Computed values

r2SCAN run on NiPd5 (space group No. 123) finished: site-projected magnetic moment of Ni = 1.11 μ_B
r2SCAN run on CoIn2Sn (space group No. 63) finished: site-projected magnetic moment of Co = 0.74 μ_B
r2SCAN run on Ba2Ti2Fe2As4O (space group No. 139) finished: site-projected magnetic moment of Ti = 0.38 μ_B
r2SCAN run on LiAc2PtO6 (space group P21/c) finished: site-projected magnetic moment of Pt = 0.33 μ_B